Simulation summary

Within MACE-MPA-0 (machine-learned potential), VSnS3Se (P3m1, #156) (remark: doubtful: it includes the strain energy of another functional's geometry) is found to have a formation energy from the elements of -0.46 eV atom⁻¹.
Within DFT-PBEsol, Mg2TaSb3O12 (Cmm2) is found to have a formation energy from the elements of -2.08 eV atom⁻¹.
Within DFT-PBEsol, cubic perovskite barium titanium oxide (relaxed from Pmmm) is found to have a formation energy from the elements of -3.22 eV atom⁻¹. Measurements on BaTiO3 (P4mm) find a formation enthalpy of -394.8 kcal/mol.
Fe5Co2PtNi2 (P4/mmm, #123) was studied in DFT-PBE (remark: doubtful: it includes the strain energy of another functional's geometry), where its formation energy from the elements equals -0.01 eV atom⁻¹.
Within DFT-PBE, ordered WS0.5Se1.5 (P-3m1, #164) (remark: doubtful: it includes the strain energy of another functional's geometry) is found to have a formation energy from the elements of -0.58 eV atom⁻¹.
Hf2ZrCN2 (Imm2, #44) was studied in PET-OMAD-S (machine-learned potential), where its formation energy from the elements equals -1.69 eV atom⁻¹.
ordered Cu2Sn0.5Si0.5O4 (C2/m, #12) was studied in DFT-PBEsol, where its formation energy from the elements equals -1.22 eV atom⁻¹.
ThPt (Cmcm) was studied in MACE-MPA-0 (machine-learned potential), where its formation energy from the elements equals -1.21 eV atom⁻¹.
Within PET-OMat-S (machine-learned potential), Ta2Nb3As5 (C2/m) is found to have a formation energy from the elements of -0.21 eV atom⁻¹.
Within PBE+U, Na2MnOF4 (Cmc2_1, #36) is found to have a formation energy from the elements of -2.59 eV atom⁻¹.
Ga2AlP3 (Cc, #9) was studied in r2SCAN+rVV10 (remark: doubtful: it includes the strain energy of another functional's geometry), where its formation energy from the elements equals -0.57 eV atom⁻¹.
Within DFT-PBEsol, Mg4AsF5 (P31m, #157) (remark: doubtful: the cell's symmetry or starting geometry may have kept it from a lower structure) is found to have a formation energy from the elements of -2.45 eV atom⁻¹.